Simulation summary

Compound & Space group & Case & Functional & Remark & Result \\
\hline
half-Heusler ScPdSb (111) surface & F-43m & outermost layer Sb, subsurface Pd, from the bulk band edges & HSE06 hybrid DFT & - & E$_{vac}$ − E$_{VBM}$ 4.94 eV \\
Cd2GeSiP4 & I-4 & Cd vacancy, site 2c at 0 0.5 0.25 & r2SCAN with HSE06 band edges & further charges may be stable & (4+/2+) defect level above the top of the valence band 0.04 eV; (4+/2+) defect level below the bottom of the conduction band 2.05 eV; (2+/2−) defect level above the top of the valence band 0.39 eV; (2+/2−) defect level below the bottom of the conduction band 1.70 eV \\